Crystal, Symmetry, Functional, Result
La2ScSi2, Immm, PBEsol, wavenumber of the lowest-lying optical phonon at the Brillouin zone centre (negative if imaginary) 96.78 1/cm; electron-phonon mass enhancement parameter λ 0.354; conduction-electron mean free path at 300 K 3.764 nm
rhombohedral MgCdZn5O7, #160, r2SCAN, wavenumber of the lowest-lying optical phonon at the Brillouin zone centre (negative if imaginary) 30.72 1/cm